First-principles data

## La2NaO6Ta (R3, #146), S substituting for O (S_O) (site 1 of 2), 1 in 24
HSE06 results
remark: doubtful: the cell isn't fully relaxed
substitutional energy: 3.23 eV

## Bi2SnZn (I-42d, #122), Sc substituting for Sn (Sc_Sn), 1 in 8
PET-OMat-S (machine-learned potential) results
substitutional energy: -0.06 eV

## C2CrSc2 (C2/m, #12), Lu substituting for Sc (Lu_Sc) (4-fold site), 1 in 12
SevenNet-0 (machine-learned potential) results
substitutional energy: 0.36 eV

## Co2Te2Y7 (Imm2, #44), S substituting for Te (S_Te) (8-fold site), 1 in 6
LDA results
remark: doubtful: it includes the strain energy of another functional's geometry
substitutional energy: -1.09 eV

## AlGe4Hf2 (P-4m2, #115), Zr substituting for Hf (Zr_Hf), 1 in 8
MACE-MPA-0 (machine-learned potential) results
substitutional energy: -0.29 eV

## CoSi2Ta2 (C2/m, #12), Pt substituting for Co (Pt_Co), 1 in 6
PBEsol results
substitutional energy: 0.44 eV

## AsNiZn (F-43m, #216), Pd substituting for Ni (Pd_Ni), 1 in 8
HSE06 results
remark: doubtful: it includes the strain energy of another functional's geometry
substitutional energy: -0.22 eV

## Mo2Si5Ti4 (C2/c, #15), Sb substituting for Si (Sb_Si) (next to 4 Mo, 3 Si and 3 Ti), 1 in 20
r2SCAN+SOC results
remark: doubtful: it includes the strain energy of another functional's geometry
substitutional energy: 1.88 eV

## Ba2LaRuO6 (P-1), Sr substituting for La, 1 in 4
PET-OMat-S+D3(BJ) (machine-learned potential) results
remark: not the ground state
substitutional energy: 2.38 eV

## Cd2SnO4 (Pbam), Si substituting for O (5-fold site), 1 in 16
r2SCAN results
substitutional energy: 7.16 eV

## SrCuO2 (Cmcm), Mo substituting for Cu, 1 in 8
PBEsol results
remark: doubtful
substitutional energy: -0.39 eV

## Chevrel-phase Mo6NaSe8, S substituting for Se (S_Se) (next to 4 Mo), 1 in 16
PBEsol results
substitutional energy: -0.39 eV